Simulation summary

Zr2Co6B (space group Fm-3m, cubic), neutral antisite Zr on the Co sublattice (Zr_Co), 36-atom supercell; HSE06; density of states within about 0.4 eV of the Fermi level: 0.254 states/eV per atom; spin polarisation near the Fermi level: 5.67 %; net spin moment of the cell: 18.41 μB; largest spin moment on one atom: 1.560 μB